Calculated properties

Mo(110)-(2×1)-O (θ = 1/2, 3-fold hollow sites), surface Mo atom (bonded to O and 10 Mo, and to Cl of the adsorbate; 1.1 Å below the adsorbate-free surface's top heavy atom; one of 2 alike) beside reacted BCl3 (split into BCl2 (on Mo and O) and Cl (on Mo)), coverage 0.89 per nm² by RPBE ΔSCF on r2SCAN+rVV10 geometries (remark: its lab check passed, but had no case like this; other products may be lower) → Mo 3d5/2 core-level binding energy relative to E_F (calibrated against one experimental peak) 228.02 eV, molybdenum 3d5/2 core-electron binding energy shift (ΔCEBE) from the same level in the substrate 0.12 eV
ordered Sc0.125Al0.875N (Cm), Ti interstitial defect (Ti_i), an ordered alloy by HSE06 (remark: a lower state may be missing; this method missed its lab check on levels) → zero-phonon transition energy for electron capture by the q = +3 defect 3.03 eV, lattice reorganization energy λ (e⁻ capture, initial q = +3) 0.80 eV, ⟨ħω⟩ (e⁻ capture, initial q = +3) 82 meV, Huang–Rhys factor (lower bound) for electron capture in the +3 charge state 9.7, classical energy barrier to non-radiative electron capture by the defect in charge state +3 1.54 eV, emission peak energy for radiative electron capture in charge state +3 2.23 eV
Cu at the coincidence interface of Rh(111) with Si-terminated 3C-SiC(111), one solute atom per 0.75 nm², matched at 4:3 surface cells, rotated by 30°, SiC strained by 0.7% and 0.7% by r2SCAN (remark: this method missed its lab check; an idealized interface, with no sites tried inside the SiC; the conductor would break within itself first; includes a transfer of charge that parted faces wouldn't have) → Δ(2γ_int) per solute atom in the Rice-Wang model, solute on the SiC fracture surface (negative = embrittling) 0.34 eV, segregation-induced change in W_sep per unit area (solute staying on the SiC fracture surface) 0.07 J/m^2
reactant complex of the gas-phase oxidative addition RhCp(CO) + SiH2Cl2 → RhH(SiHCl2)Cp(CO), singlet by PBE0-D3(BJ)//ωB97X-D3(BJ) (remark: not checked against measurements) → ΔH_298 with respect to the isolated reactants -91.4 kJ/mol